crystal, case, method, remark, result
"hydroxylated monoclinic HfO2(001), with 7.6 bridging OH per nm²", surface Hf atom (bonded to 6 O; 1.2 Å below the surface's top heavy atom; one of 4 alike), PBEsol ΔSCF on r2SCAN+rVV10 geometries, "its lab check passed, but had no case like this; its calibration, in a metal, may not carry over; less sure for a transition metal in a compound", Hf 4f7/2 core-electron binding energy (CEBE) relative to vacuum after calibration to a single measured line 21.02 eV
(101) face of alpha-cristobalite SiO2 carrying 4.9 hydroxyls per square nanometre as single silanols, "Hf atom (in C8H23HfN4; bonded to 4 N, and to 2 O of the surface) of the adsorbed product of the step O-Hf(NEtMe)3* + Me2NNH2 → O-Hf(NEtMe)2(NHNMe2)* + HNEtMe (earlier: Hf(NEtMe)4 binds at O-H and loses NEtMe as HNEtMe), surface concentration Γ = 0.61 nm⁻²", PBEsol ΔSCF on r2SCAN+rVV10 geometries, "its lab check passed, but had no case like this; its calibration, in a metal, may not carry over; the product may have lower forms; less sure for a transition metal in a compound", Hf 4f7/2 XPS binding energy referred to the vacuum level of the surface before adsorption and calibrated to a single measured peak 20.46 eV